First-principles data

When SrMg3GeN4 (Cm) is calculated with r²SCAN shifted to the HSE06 gap, the computed onset above band gap is 0.32 eV, the onset of direct absorption at 10 per μm is 3.50 eV, the direct absorption at 589 nm is 0.00 per μm and the efficiency of an ideal solar cell 0.5 μm thick by direct absorption is 8.8 %. We ran r²SCAN shifted to the HSE06 gap on hexagonal perovskite Ba3MgRu2O9 and found that its computed onset above band gap is 0.11 eV, its onset of direct absorption at 10 per μm is 2.96 eV, its direct absorption at 589 nm is 0.00 per μm and its efficiency of an ideal solar cell 0.5 μm thick by direct absorption is 7.3 %. We ran r²SCAN+rVV10 shifted to the HSE06 gap on Rb3AcPu2Te6 (C2/m) and found that its computed onset above band gap is 0.46 eV, its onset of direct absorption at 10 per μm is 3.19 eV, its direct absorption at 589 nm is 0.033 per μm and its efficiency of an ideal solar cell 0.5 μm thick by direct absorption is 13.6 %. We ran r²SCAN+rVV10 shifted to the HSE06 gap on Ba3Sr3Bi2N2 (P63/mmc) and found that its computed onset above band gap is 0.14 eV, its onset of direct absorption at 10 per μm is 1.88 eV, its direct absorption at 589 nm is 14 per μm and its efficiency of an ideal solar cell 0.5 μm thick by direct absorption is 30.0 %. We ran r²SCAN+rVV10 shifted to the HSE06 gap on BaHfS3 (C2/m) and found that its computed onset above band gap is 0.05 eV, its onset of direct absorption at 10 per μm is 1.96 eV and its efficiency of an ideal solar cell 0.5 μm thick by direct absorption is 31.0 %. When W2O2Te3Se4Cl8 (Cc) is calculated with r²SCAN+U+rVV10 shifted to the HSE06 gap, the computed onset above band gap is 0.34 eV, the onset of direct absorption at 10 per μm is 2.36 eV, the direct absorption at 589 nm is 2.8 per μm and the efficiency of an ideal solar cell 0.5 μm thick by direct absorption is 22.8 %. We ran r²SCAN+rVV10 shifted to the HSE06 gap on CdAlSbS (R3m) and found that its computed onset above band gap is 1.01 eV, its onset of direct absorption at 10 per μm is 3.26 eV, its direct absorption at 589 nm is 1.4 per μm and its efficiency of an ideal solar cell 0.5 μm thick by direct absorption is 16.0 %. When Mn3(P2O7)2 (P1) is calculated with r²SCAN+U shifted to the HSE06 gap, the computed onset above band gap is 0.01 eV, the onset of direct absorption at 10 per μm is 1.48 eV, the direct absorption at 589 nm is 3.3 per μm and the efficiency of an ideal solar cell 0.5 μm thick by direct absorption is 31.3 %.